DFT results

the interface between ScSe and InAs (001) was studied in r2SCAN, where its interface energy equals 0.11 J/m².
Within r²SCAN+rVV10, the tetragonal TiAlN2 (001) [rock salt (100)]/trigonal CaMg2N2 (0001) interface is found to have a shortest distance across of 2.03 Å and an interface dipole of 1.84 eV.
Within r²SCAN+rVV10, the cubic SrPd2 (100)/orthorhombic InVO4 (011) interface is found to have a shortest distance across of 2.39 Å and an interface dipole of -2.72 eV.
the cubic Nb3Al2C (110)/hexagonal Re (0001) interface was studied in r²SCAN+rVV10, where its work of separation equals 4.28 J/m², its shortest distance across equals 2.11 Å and its contact potential equals -0.97 eV.